Calculated properties

compound	case	method	remark	energy barrier for interlayer sliding [meV per unit cell]	area-normalised energy barrier to interlayer sliding [meV/Å²]
α-In$_2$Se$_3$ bilayer whose upper layer (4-fold side down) shifts laterally from BcCaB to CaAbC over an AcBbA lower layer (4-fold side up)	at +4% biaxial strain, sites lettered from the bottom, anions in capitals	LDA	not checked against measurements; a change to the β form may be easier than sliding	31.40	2.114